DFT results

When gaseous InCl(OtBu) (name: (tert-butoxo)chloroindium) is calculated with ωB97M-V//ωB97X-D3(BJ), the In 5s weight in the hole orbital created by vertical ionization is 40 %, the O 2p weight in the hole orbital created by vertical ionization is 18 %, the Cl 3p weight in the hole orbital created by vertical ionization is 15 %, the In 5p weight in the hole orbital created by vertical ionization is 14 %, the C 2p weight in the hole orbital created by vertical ionization is 4 % and the contribution from outside the free atoms' occupied shells to the orbital emptied by vertical ionisation is 6 %.